amorphous silicon nitride with 20 at.% incorporated H (SiN:H, simulated as Si₄₄N₆₂H₂₆), reaction Si-H + NH3 → Si-NH2 + H2 of one molecule with one Si-H bond, scissile bond 1.48 Å, one site picked for a low-lying TS, Si reaction center bound to H (1.48 Å), N (1.78 Å), N (1.81 Å) and N (1.82 Å), departing H bound to 1 Si; r2SCAN+rVV10 (remark: this method missed its lab check on reaction energies; the glass is a bond-switching model); ΔG_rxn (25 °C, gas-phase byproduct, each gas at 1 bar): -0.94 eV; ΔG_rxn (400 °C, gas-phase byproduct, each gas at 1 bar): -0.83 eV; ΔG_rxn (900 °C, gas-phase byproduct, each gas at 1 bar): -0.75 eV
borophosphosilicate glass (Si₂₈B₆P₄O₇₅, B:P:Si = 3:2:14), reaction Si-O + NH3 → Si-NH2 + H-O of one molecule with one Si-O bond, breaking one 1.65 Å bond picked to give a low-energy product, where the target Si has 4 bonds to O and the outgoing O has 1 to P and 1 to Si, meeting at 137°; r2SCAN+rVV10 (remark: this method missed its lab check on reaction energies; the glass is a bond-switching model); reaction free energy ΔG (T = 25 °C, p = 1 bar for each gas): 0.26 eV; reaction free energy ΔG (T = 400 °C, p = 1 bar for each gas): 0.84 eV; reaction free energy ΔG (T = 900 °C, p = 1 bar for each gas): 1.57 eV